compound & space group & case & theory & result \\
\hline
Ru2TiGe & Fm-3m & temperature: 900, doping: 20 & r2SCAN & Fermi surface complexity factor at 900 K for an electron concentration of 10²⁰ cm⁻³ 3.9; peak σS² along the most favorable axis relative to σS² along the least favorable axis at equal n-type doping (900 K) 1.0; complexity factor N$_v$*K* at a hole doping level of 10²⁰ cm⁻³ and T = 900 K 2.4; thermoelectric power factor (PF) anisotropy ratio, best/worst axis, with hole doping optimised for the best axis (T = 900 K) 1.0 \\
K2HgTe & Fm-3m & - & r2SCAN+rVV10 & average volume per atom 34 Å^3/atom \\
AgAuSe & #63 & - & r2SCAN+rVV10 & computed smallest direct gap 0.68 eV \\
Mg$_2$TaO$_3$(BO$_3$) & #63 & - & r2SCAN & average volume per atom 10 Å^3/atom \\